DFT results

Pb3SSe2 in P-3m1 was studied in PBEsol, where its lattice constant a equals 4.265 Å, its lattice constant c equals 10.46 Å, its density equals 8.180 g/cm³ and its mean distance to the nearest neighbour equals 3.004 Å.